First-principles data

According to optPBE-vdW, Ti2RuNiGe2 [Pmn21, no. 31] (remark: doubtful: it includes the strain energy of another functional's geometry) has a formation energy of -0.57 eV per atom.
At the PET-OMAD-S+D3(BJ) (machine-learned potential) level, In2GaAl2Sb5 [I-4m2] shows a formation energy of -0.01 eV per atom.
According to SCAN+rVV10, MgHgZn2Te4 [P3m1] (remark: doubtful: it includes the strain energy of another functional's geometry) has a formation energy of -0.47 eV per atom.
At the DFT (LDA) level, ZrPdAg [P63/mmc, no. 194] (remark: doubtful: it includes the strain energy of another functional's geometry) shows a formation energy of -0.44 eV per atom.
At the optB88-vdW level, Ba3Ge4 [Immm, no. 71] (remark: doubtful: it includes the strain energy of another functional's geometry) shows a formation energy of -0.60 eV per atom.
At the DFT-HSE06 level, TiW2NbO8 [Cmm2, no. 35] (remark: doubtful: it includes the strain energy of another functional's geometry) shows a formation energy of -2.32 eV per atom.
According to DFT (LDA), Zr6C3N2 [C2/m, no. 12] (remark: doubtful: it includes the strain energy of another functional's geometry) has a formation energy of -1.40 eV per atom.
According to r2SCAN+SOC, Mo5Pt4 [I4/mmm, no. 139] (remark: doubtful: it includes the strain energy of another functional's geometry) has a formation energy of -0.20 eV per atom.